DFT results

Task: estimate the r2SCAN+D3(BJ) result for La4MoSeS2Te8 (Cm).
Answer: spin polarisation near the Fermi level -16.16 % and largest spin moment on one atom 1.028 μB

Q: What does N12 give for the (110) surface of MnNi2Ga3 (P4/mmm) (7.7 Å film)?
A: The spin polarisation near the Fermi level is -5.13 % and the largest spin moment on one atom is 3.179 μB.

Q: What does HSE06 give for the (101) Mg4FeRh5 surface (P4/mmm) (12.0 Å film) (remark: doubtful)?
A: The spin polarisation near the Fermi level is -2.06 %.

Q: What does PBEsol give for Ca substituting for Na in NaCrF6 (Fm-3m) (1 in 4)?
A: The spin polarisation near the Fermi level is 99.74 %, the net spin moment of the cell is 5 μB and the largest spin moment on one atom is 1.119 μB.

Q: What does r2SCAN give for the (001) VAl12 surface (Im-3) (3.8 Å film) (remark: doubtful)?
A: The spin polarisation near the Fermi level is 16.33 %.

Q: What does HSE06 give for the (001) surface of MnNi2 (I41/amd) (5.4 Å film) (remark: doubtful)?
A: The spin polarisation near the Fermi level is -11.32 %.

Task: estimate the PBEsol result for Ti3CrMn4 (P4/mmm).
Answer: spin polarisation near the Fermi level -13.83 % and largest spin moment on one atom 0.386 μB

Task: estimate the r2SCAN result for LiTl2TiCl6 (R-3).
Answer: spin polarisation near the Fermi level 100 % and largest spin moment on one atom 0.880 μB